Formula & Space group & Method & Remark & Result \\
\hline
MnInO$_{2}$(BO$_{3}$) & P$\bar{1}$ & r2SCAN+U & - & volume 10.0 Å3/atom \\
HfSbPS6 & P-1 & r2SCAN+rVV10 & - & E$_{f}$ -0.77 eV per atom \\
BeSnAsP(010) & Cc & r2SCAN & - & surface energy σ 0.89 J/m^2 \\
ZrFeBi & F$\bar{4}$3m & r2SCAN & - & D$_{calc}$ 9.41 g/cm3; E$_{compound}$ − E$_{competing}$ phases 205 meV/atom; cohesion energy 4.33 eV per atom; Fermi-level density of states 0.44 per eV per atom \\
MgBeAlNbN4 & Pc & r2SCAN & - & E$_{f}$ -1.24 eV per atom \\
Zr$_{3}$Nb$_{4}$N$_{8}$ & Cm & r2SCAN & - & E$_{f}$ -1.50 eV per atom \\
In$_{3}$MoO$_{6}$ & Ia$\bar{3}$ & r2SCAN & - & E$_{f}$ -1.80 eV per atom \\
Dy$_{2}$MoO$_{5}$ & P2/m & r2SCAN & - & D$_{calc}$ 7.91 g/cm3; E$_{compound}$ − E$_{competing}$ phases 33 meV/atom \\
Ca$_{3}$TiO$_{4}$ & R$\bar{3}$m & r2SCAN+U & - & energy lowering from the most stable collinear to a spiral spin structure 0.0 meV per magnetic atom; magnitude of the spin-spiral wave vector q 0 ° per nm; canting angle from collinear alignment of the spin spiral's closest spins that rotate relative to each other 0.00 deg \\
Co$_{2}$Pd$_{3}$CuZn$_{6}$(0001) & P$\bar{3}$m1 & PBEsol & - & work function 4.57 eV \\
Mn$_{3}$CP & Cmcm & r2SCAN+rVV10 & - & volume 10.8 Å3/atom \\
Ca$_{2}$La$_{2}$O$_{5}$ & C2/m & r2SCAN & - & E$_{f}$ -3.41 eV per atom \\
SrZr2NbN5 & Cmc21 & r2SCAN & - & E$_{f}$ -1.56 eV per atom \\
NiTeO$_{4}$ & Pnc2 & r2SCAN+U & - & volume 10.8 Å3/atom \\
Nb$_{2}$Tc(102) & I4/mmm & r2SCAN & - & surface energy σ 2.92 J/m^2 \\
Ge$_{3}$N$_{4}$ & Fddd & r2SCAN & - & total magnetic moment per atom 0.00 μ_B/atom \\
AlRuO$_{3}$ & P2$_{1}$/c & r2SCAN & - & D$_{calc}$ 6.07 g/cm3; E$_{compound}$ − E$_{competing}$ phases 95 meV/atom; cohesion energy 5.78 eV per atom; Fermi-level density of states 0.19 per eV per atom \\
Ti$_{8}$OsCu$_{2}$Te & C2/m & HSE06+D3 & - & volume 15.1 Å3/atom \\
NbGe$_{3}$ & P$\bar{1}$ & r2SCAN & - & volume 18.2 Å3/atom \\
Ag$_{4}$(S$_{2}$O$_{7}$)(SO$_{4}$) & P1 & r2SCAN+rVV10 & - & E$_{f}$ -1.04 eV per atom \\
SrCa$_{2}$BiN$_{3}$ & Imm2 & r2SCAN & - & volume 21.3 Å3/atom \\
Na$_{2}$Sn$_{3}$S$_{4}$(11$\bar{2}$0) & R$\bar{3}$m & r2SCAN+rVV10 & perhaps lowered by a distortion & surface energy σ 0.20 J/m^2 \\
Ge$_{2}$WO$_{7}$ & P2$_{1}$/c & r2SCAN+rVV10 & - & E$_{f}$ -2.02 eV per atom \\
MnMoTeO$_{6}$ & P2$_{1}$2$_{1}$2 & HSE06 & - & mean AM spin splitting at the HSE06 level 0.029 eV \\